{"formula": "Nb3Ta2W", "sg": "Amm2, orthorhombic", "xc": "PET-MAD-S 1.6 (machine-learned potential)", "Voigt–Reuss–Hill shear modulus [GPa]": 31.29, "Hill Young's modulus E_H [GPa]": 86.99, "ν (Hill average)": 0.390, "v_L (polycrystal) [km/s]": 3.677, "aggregate shear-wave velocity V_S [km/s]": 1.561, "Debye temperature Θ_D from the average sound velocity [K]": 201.3}
{"formula": "Al3As4BiIn2", "sg": "R3m, rhombohedral", "xc": "GGA-PBEsol", "Voigt–Reuss–Hill shear modulus [GPa]": 27.61, "Hill Young's modulus E_H [GPa]": 71.41, "C11 [GPa]": 98.71, "C12 [GPa]": 40.89, "C13 [GPa]": 32.19, "C33 [GPa]": 110.0}
{"formula": "Na2S4SnTh", "sg": "P2/m, monoclinic", "xc": "PET-MAD-S 1.6 (machine-learned potential)", "Voigt–Reuss–Hill shear modulus [GPa]": 26.95, "Hill Young's modulus E_H [GPa]": 66.53, "ν (Hill average)": 0.234, "v_L (polycrystal) [km/s]": 4.173, "aggregate shear-wave velocity V_S [km/s]": 2.459, "Debye temperature Θ_D from the average sound velocity [K]": 279.5}
{"formula": "CaLa7Zn2", "sg": "Amm2, orthorhombic", "xc": "SevenNet-0 (machine-learned potential)", "Voigt–Reuss–Hill shear modulus [GPa]": 5.39, "Hill Young's modulus E_H [GPa]": 15.14, "frequency of the highest optical mode at Γ in the computed cell [cm⁻¹]": 101.8, "mixing enthalpy with respect to I4/mmm Ca4Zn and I4/mmm La4Zn [meV per atom]": 22.75, "ν (Hill average)": 0.405, "v_L (polycrystal) [km/s]": 2.429}
{"formula": "NaPSe2", "sg": "R3m", "xc": "GGA-PBEsol", "Voigt–Reuss–Hill shear modulus [GPa]": 26.64, "Hill Young's modulus E_H [GPa]": 67.64, "C11 [GPa]": 100.6, "C12 [GPa]": 29.17, "C13 [GPa]": 24.84}
{"formula": "Na3CrMo2O6", "sg": "C2/m", "xc": "GGA-PBEsol", "remark": "not the ground state", "Voigt–Reuss–Hill shear modulus [GPa]": 79.77, "Hill Young's modulus E_H [GPa]": 202.3, "largest local magnetic moment (spin contribution) [Bohr magnetons]": 2.257, "ν (Hill average)": 0.268, "v_L (polycrystal) [km/s]": 6.729, "aggregate shear-wave velocity V_S [km/s]": 3.788}
{"formula": "CuAlO2", "sg": "Pna21", "xc": "GGA-PBEsol", "Voigt–Reuss–Hill shear modulus [GPa]": 43.52, "Hill Young's modulus E_H [GPa]": 115.6, "ν (Hill average)": 0.328, "v_L (polycrystal) [km/s]": 6.038, "aggregate shear-wave velocity V_S [km/s]": 3.054}
{"formula": "TaTiW8", "sg": "P-1, triclinic", "xc": "PET-OMAD-S (machine-learned potential)", "Voigt–Reuss–Hill shear modulus [GPa]": 97.86, "Hill Young's modulus E_H [GPa]": 260.8, "frequency of the highest optical mode at Γ in the computed cell [cm⁻¹]": 294.3, "mixing enthalpy with respect to C2/m TiW4 and C2/m TaW4 [meV per atom]": -0.667, "ν (Hill average)": 0.333, "v_L (polycrystal) [km/s]": 4.679}